A (11-20) slab of Si1 Sn1 in P3m1 (8.5 Å thick hydrogen-passivated film) was studied in HSE06@PBE, where its ionization potential (IP) equals 4.94 eV. Within DFT-r2SCAN, a (100) film of NaFeAs (about 8 Å thick (on the ordered crystal's own axes)) is found to have a density of states within about 0.2 eV of the Fermi energy of 0.544 states/eV per atom, a spin polarization ratio near the Fermi energy of 34.16 % and a highest spin magnetic moment among all atomic sites of 2.556 μ_B.